Computed values

Crystal; System; Functional; out-of-plane kinetic energy of the hydrogen atom at 2.21 fs [eV]; out-of-plane kinetic energy of the hydrogen atom at 4.99 fs [eV]; out-of-plane kinetic energy of the hydrogen atom at 8.91 fs [eV]; out-of-plane kinetic energy of the hydrogen atom at 14.12 fs [eV]
Ge(110):H (1 H on each outermost Ge); recoil ejection of H from the surface, single trajectory, topmost H bonded to 1 surface Ge atom and given 3.397 eV of kinetic energy along the outward normal, 1.36 nm² supercell, T = 0 K; r2SCAN molecular dynamics; 2.51; 1.27; 0.58; 0.31